According to transition-state theory on r2SCAN on r2SCAN+rVV10 geometries, one Ar atom in amorphous SiO_x (x = 1.5) in a supercell of composition Si₄₄O₆₆ (remark: not checked against measurements; the glass is a bond-switching model; uncertain by an order of magnitude or more; a real film may be far more permeable; in some cells the top is approximate, as no saddle converged) has a log10 of the permeability in mol/(m s Pa) (dilute gas, 25 °C, median over 5 cells) of -40.2, a log10 of the permeability in mol/(m s Pa) (dilute gas, 200 °C, median over 5 cells) of -30.6, a log10 of the permeability in mol/(m s Pa) (dilute gas, 400 °C, median over 5 cells) of -25.7 and a log10 of the permeability in mol/(m s Pa) (dilute gas, 900 °C, median over 5 cells) of -20.8.
According to rev-vdW-DF2//r2SCAN+rVV10, the reaction SnH2* → SnH* + H* (decomposition of an adsorbed fragment; the group's H moves to a surface Ge atom that is bonded to its site) bridging neighbouring atoms of two dimers in one row (Ge and Ge) on Ge-capped Si(001)-(2×1) surface, otherwise clean (2.36 nm² cell) (remark: not checked against measurements; the reference surface relaxed to a lower form) has a reaction energy of -0.36 eV and a reaction energy (to the product, at the best site found) of -0.74 eV.
According to RPBE on r2SCAN geometries, Mn(Ta) in TaN [P6̄m2, No. 187] (remark: not checked against measurements) has a solution energy (against bulk Mn and bulk Ta) of 1.91 eV.
At the PBE0-D3(BJ)/SMD//B3LYP-D4 level, the aqueous cleavage of the Sn-O bond of SnF3-OSn(OH)3 (a cluster model of SnO2) by H2O2 (keeping its O-O bond) (3 further explicit waters, etchant at 1 mol/L, a path on which the metal first binds the new group) (remark: this method missed its lab check; the change with temperature is unreliable; the metal has fewer neighbors than in many solids, so may react far more easily than its film; the metal may hold too few waters; ωB97M-V's barriers on metals are below measured ones; forms with a further bridge, which can be much lower, were left out) shows a log10 of the Eyring rate per bond in s⁻¹ (80 °C, 1 mol/L of etchant) of 4.7.
At the harmonic transition-state theory on r2SCAN+rVV10//rev-vdW-DF2 level, the reaction Mo((CH3)3CN)2(N(CH3)2)2* → Mo((CH3)3CN)(N(CH3)2)2* + (CH3)3CN* on Mo(321) precovered with 3.0 N(CH3)2 per nm² (1.67 nm² cell) (remark: the same calculation in rev-vdW-DF2 missed its lab check on clean surfaces' barriers; the program warned about an electronic state; an adsorbed state may be short-lived; the saddle has no imaginary mode on a rigid slab; may be too fast, as any rise to the separated fragments isn't counted) shows a log10 of the forward rate constant in s⁻¹ (200 °C) of -1.8, a log10 of the forward rate constant in s⁻¹ (300 °C) of -0.7 and a log10 of the forward rate constant in s⁻¹ (400 °C) of 0.1.
At the r2SCAN on HSE06 geometries level, Mn(La) in hexagonal La₂O₃ [P3̄m1, No. 164] (charge +2, spin 1, about C3v symmetry, nucleus: O with 1 Mn at 1.68 Å and 3 La at 2.72 to 2.85 Å, 1.68 Å from the atom with the most spin, mean of 3 alike) shows a quadrupole coupling eQVzz/h of ¹⁷O of -3.95 MHz and a net spin on the atom (in its Voronoi cell) of 0.059 electrons.
According to r2SCAN on r2SCAN+rVV10 geometries, a C atom (bonded to 4 C) of intact adsorbed dicobalt hexacarbonyl tert-butylacetylene on clean (111) surface of copper (coverage 0.67 per nm²) (remark: partly dissociated, with a bond stretched by over 18%) has a Bader charge of C (ground state) of 0.08 e, a Bader charge of C (with the core hole, counting its charge) of -0.94 e and an adsorbate's gain of Bader electrons with the core hole (which overstates the charge transfer) of 0.72.
According to r2SCAN on r2SCAN+rVV10 geometries, a surface Hf atom (bonded to 5 O, and to 2 F of the adsorbate; 0.9 Å below the adsorbate-free surface's top heavy atom) beside intact adsorbed MoF6 on clean monoclinic HfO₂(001) surface (coverage 0.95 per nm²) (remark: the surface is metastable, as it has a lower form; partly dissociated, with a bond stretched by over 18%; at best metastable, as a reacted form is lower; a bond of the surface opens) has a Bader charge of Hf (ground state) of 2.65 e and a Bader charge of Hf (with the core hole, counting its charge) of 2.81 e.
At the DFT-r2SCAN level, CaO [Fm-3m] (in tension along [111], other stresses relaxed) (remark: past the first instability in r2SCAN) shows a transverse strain (perpendicular to the load and to [1-10], at 50% tensile strain) of 3.6 %.
According to DFT-HSE06, interstitial F in amorphous Ga-Zn oxide (Ga:Zn = 2:1) (at a site where it rests at charge -1 as a fluoride ion, with F bonded to Ga at 1.84 Å, Fermi level at the conduction band minimum, against ½F2) (remark: a learned potential made the glass; not checked against measurements; one site in one model) has a formation energy (charge -1) of -3.23 eV.
According to DFT-r2SCAN, a Ga atom (bonded to 5 O; 3.11 Å from the defect) at an O vacancy (charge +2; the missing O was bonded to 1 In and 2 Ga; nearest metals Ga at 2.4 Å, Ga at 2.6 Å, In at 2.6 Å, In at 3.0 Å and Ga at 3.1 Å) in amorphous In-Ga-O with In:Ga = 1:5 (remark: not checked against measurements; a learned potential made the glass; includes a lasting rearrangement of the glass; without the cell's charged background, about 0.2 eV higher per unit of positive charge; with the core hole its sign may differ) has an initial-state Ga 1s binding-energy shift (relative to its element's mean in the defect-free film) of 0.18 eV and an initial-state Ga 1s binding-energy shift (relative to the same atom without the defect) of 0.27 eV.
According to DFT-PBEsol, the band of the Si-O stretch of O bonded to B and Si (mixed with the B-Cl stretch of Cl bonded to B; one mode per cell) at the reacting site after the step O-SiMe3* + BCl3 → O-BCl2* + SiMe3Cl (earlier: SiMe3(NMe2) binds at O-H and loses NMe2 as HNMe2) on hydroxylated (101) face of α-cristobalite SiO₂ with 4.9 OH nm⁻² present as single silanols (1.6 nm² cell) (remark: not checked against measurements; the product may have lower forms; rough, from few k-points) has an infrared intensity (per cell, summed over both in-plane directions) of 36 km/mol.
According to RPBE, the isolated Cu adatom on Au(111) at an A step (square microfacet) (remark: the same calculation in r2SCAN+rVV10 missed its lab check on barriers) has a hopping barrier on the upper terrace of 0.108 eV, a hopping barrier along the step's foot of 0.508 eV, a barrier for descending the step by a hop, from its upper edge of 0.318 eV, a Ehrlich-Schwoebel barrier by a hop (descent saddle less terrace saddle) of 0.133 eV, a barrier for descending the step by exchange, from its upper edge of 0.130 eV and a Ehrlich-Schwoebel barrier by exchange (descent saddle less terrace saddle) of -0.054 eV.
At the LDA + Kubo-Greenwood on PBEsol geometries level, amorphous Mo45Si30O25 (melt-quenched, atoms at rest) (remark: the same calculation in r2SCAN missed its lab check on glasses; its elements have begun to separate, so it may depend on the cell's size; a learned potential made the glass) shows a residual resistivity of 275 μΩ cm.
At the DFT-r2SCAN level, N on O's site near the interface of amorphous Al2O3 on ZnO(11-20) (2.3 Å into the ZnO from interface 1) (remark: one site in one model; a metastable level in HSE06; the same calculation in HSE06 missed its lab check) shows a transition level above valence band of ZnO (+2/+1) of 0.62 eV.
At the LAK on r2SCAN geometries level, an O atom (bonded to 2 Ga and 1 Zn; 3.17 Å from the defect) at an O vacancy holding one H (charge -1; as H on metal; the missing O was bonded to 2 Ga and 1 Zn; nearest metals Ga at 1.7 Å, Ga at 2.0 Å, Zn at 2.2 Å, Ga at 3.6 Å and Ga at 3.6 Å) in amorphous Ga-Zn-O with Ga:Zn = 1:1 (remark: such values missed their lab check; a learned potential made the glass; metals trap two of the electrons) shows a quadrupole coupling C_Q of ¹⁷O of 4.20 MHz.
According to rev-vdW-DF2//r2SCAN+rVV10, the reaction HF(g) → HF(surface, split or whole) on β-Si₃N₄(0001) (6.0 OH nm⁻², 6.0 NH nm⁻²) covered with 0.7 nm⁻² of adsorbed HF (1.50 nm² cell) (remark: not checked against measurements; the starting surface has a lower form) has a mean reaction energy (from zero up to this coverage) of -0.91 eV.
According to DFT-HSE06, B on C's site next to vanadium (V, which isn't a vacancy) on Si's site in 4H-SiC [P63mc] (4H polytype, charge -1, spin 1/2, on the quasi-cubic site of C and the quasi-cubic site of Si, about Cs symmetry, nucleus: Si with 4 C at 1.86 to 1.89 Å, 3.11 Å from the atom with the most spin, mean of 2 alike) (remark: a mean over unlike nuclei or directions; sensitive to the k-mesh) has a net spin on the atom (in its Voronoi cell) of 0.008 electrons, a net s spin on the atom (in its PAW sphere) of 0.004 electrons and a net p spin on the atom (in its PAW sphere) of 0.004 electrons.
At the one-shot HSE06 on r2SCAN+rVV10 orbitals and geometries level, a free-standing (111) film of 6 cation layers cut from polar orthorhombic (Pca21) ZrO2 (polar axis c, 1×2 cell, with 2 × (OH⁻ added on the positive face and H⁺ added on the negative face), doped with 2 Y for Zr and 1 O vacancy per 92 Å² cell, dopants in the outermost cation layer at the polarization's positive face) (remark: the same calculation in r2SCAN+rVV10 missed its lab check) shows a segregation energy from the film's middle (negative if favorable) of -1.548 eV per Y.
At the LAK on r2SCAN geometries level, a Zn atom (bonded to 4 O; 3.92 Å from the defect) (the higher in coupling of 2 such) at an O vacancy holding one H (charge +1; as H on metal; the missing O was bonded to 1 Ga and 3 Zn; nearest metals Zn at 1.9 Å, Zn at 1.9 Å, Ga at 2.4 Å, Zn at 3.0 Å and Ga at 3.4 Å) in amorphous In-Ga-Zn oxide (In:Ga:Zn = 1:3:2) (remark: such values missed their lab check; a learned potential made the glass) shows a quadrupole coupling C_Q of ⁶⁷Zn of -12.8 MHz.
At the r2SCAN on HSE06 geometries level, a nearest-neighbor La(Zr)–Ga(Zr) pair in monoclinic ZrO₂ [P2₁/c, No. 14] (charge -1, spin 1/2, about C1 symmetry, nucleus: Ga with 5 O at 1.91 to 2.05 Å, part of the defect, 2.89 Å from the atom with the most spin) (remark: this charge is never the stable one; the isotropic part lacks core polarization; in a test radical the isotropic part was over 25% off the all-electron value) shows an isotropic ⁶⁹Ga hyperfine coupling a of -40.7 MHz and an axial ⁶⁹Ga hyperfine coupling b (A∥ = a + 2b) of 0.58 MHz.
According to rev-vdW-DF2, the reaction Rh(C2H4)2(acac)* → Rh(CH3C(O)CHC(CH2)O)(C2H4)2* + H* on Rh(211) precovered with 1.7 acac per nm² (1.78 nm² cell, acac: acetylacetonate) (remark: this method missed its lab check on clean surfaces' barriers; any barrier to entering the layer is left out) has an energy of the transition state relative to the gas-phase reactant of -0.78 eV.
According to rev-vdW-DF2, substitutional Rh at the Ta site 0.8 Å below the Si-terminated TaSi₂(101̄2) surface (remark: this method missed its lab check on pure metals) has a substitution energy (Rh taken from solid Rh, Ta returned to solid Ta) of -0.32 eV and a segregation energy (from the like site 4.2 Å deep, negative if this site is favored) of -1.23 eV.
At the RPBE on rescaled PBEsol geometries level, the (597) surface of NiSi2 (fluorite structure, unreconstructed, terrace ending in a whole Si-Ni-Si layer, vicinal to (111), second lowest-energy edge termination in PBEsol at midway chemical potentials, whose least coordinated atom is Si with 5 neighbours, with 1 more Si atom per period than the crystal and its terraces would have) (remark: not checked against measurements) shows a work function of 4.58 eV.
At the HSE06 (relaxed in HSE06) level, interstitial O in amorphous In-Ga oxide (In:Ga = 3:1) (at a site where it rests at charge 0 as a peroxide ion, with O bonded to In at 2.18 Å, In at 2.20 Å, In at 2.37 Å, and O bonded to Ga at 2.14 Å, In at 2.19 Å) (remark: a learned potential made the glass; not checked against measurements, and a related check on crystals missed; one site in one model) shows an effective correlation energy U of -1.57 eV.
According to ωB97X-D3(BJ), gaseous sextet Co(SiH2Cl)Cl3 (remark: a species has a lower, rearranged form; a species is a high-lying sextet, not what would really form) has a dipole moment of 1.34 D.
According to r2SCAN on HSE06 geometries, a nearest-neighbor Ta(Hf)–Sr(Hf) pair in ordered Hf₀.₅Zr₀.₅O₂ [Pc, No. 7] (polar orthorhombic phase, Hf and Zr in alternate (001) planes, charge 0, spin 1/2, about C1 symmetry, nucleus: O with 1 Hf at 2.08 Å, 1 O at 2.08 Å, 1 Zr at 2.10 Å and 1 Sr at 2.33 Å, with the most spin) (remark: this charge is never the stable one; in a test radical the isotropic part was over 25% off the all-electron value) has an isotropic ¹⁷O hyperfine coupling a of -85.2 MHz and an axial ¹⁷O hyperfine coupling b (A∥ = a + 2b) of -91.0 MHz.
According to DFT-HSE06, interstitial Be in rhombohedral LaAlO3 [R-3c] (in the lowest form on its migration path) (remark: rough, as the host's stress is far from linear; a rival form or path lies close; not checked against measurements) has a relaxation volume (charge +2, Fermi level at the valence band top) of 11.3 Å³ and a relaxation volume (charge +2, Fermi level at the conduction band bottom) of 8.4 Å³.
At the r2SCAN+rVV10//rev-vdW-DF2 level, CH₃NCH(ads) → CH₃N(ads) + CH(ads) on Al-terminated ZrAl3-type ZrAl₃(110) (remark: the same calculation in rev-vdW-DF2 missed its lab check) shows an activation barrier from the adsorbed reactant of 0.93 eV.
At the DFT-r2SCAN level, a Zn atom (bonded to 4 O; 3.79 Å from the defect) at interstitial H (charge -1; as a hydroxyl; nearest metals Zn at 2.6 Å, Zn at 2.7 Å, Zn at 2.9 Å, Ga at 3.0 Å and In at 3.2 Å) in a-InGaZnO (In:Ga:Zn = 1:3:6) (remark: not checked against measurements; a learned potential made the glass; it may ionize in a larger cell; metals trap two of the electrons, and in HSE06 such forms are almost never as stable as charge +1; without the cell's charged background, about 0.2 eV higher per unit of positive charge; with the core hole its sign may differ) shows an initial-state Zn 1s binding-energy shift (relative to its element's mean in the defect-free film) of -0.10 eV and an initial-state Zn 1s binding-energy shift (relative to the same atom without the defect) of 0.11 eV.
According to r2SCAN with semicore states, an In atom (bonded to 6 O at 2.09 to 2.35 Å) in amorphous In-Ga-O with In:Ga = 1:2 (defect-free, quenched sample 3) (remark: such values missed their lab check, which had only other elements; a learned potential made the glass) has a quadrupole coupling C_Q of ¹¹⁵In of -167 MHz.
At the binary-encounter-Bethe (BEB) theory on Hartree-Fock orbitals with an ωB97M-V threshold level, gaseous CCl2BrI (name: bromodichloroiodomethane) (remark: this method missed its lab check) shows a peak total electron-impact ionization cross section of 16.3 Å².